DFT results

The Ta_Ru + C_i defect complex in Ru (space group P6_3/mmc) (96-site cell, d_pair = 4.55 Å, 1 host neighbor in common, CN(C–Ru) = 6) was studied in r2SCAN meta-GGA, where its minimum C-Ru distance equals 1.99 Å.